Calculated properties

With HSE06, we obtain for C6H4N2O6 (P21/c) a calculated minimum direct band gap of 3.22 eV and a calculated band gap with SOC of 3.22 eV.
Calculations on CsFe2RbSe4 (C2) with HSE06 yield a calculated minimum direct band gap of 2.35 eV.
With HSE06, we obtain for I2MgO6 (P21) a calculated minimum direct band gap of 5.07 eV, a calculated band gap with SOC of 4.95 eV and a calculated SOC-corrected minimum direct gap of 5.03 eV.
With HSE06, we obtain for rock-salt EuSe a calculated minimum direct band gap of 0.90 eV.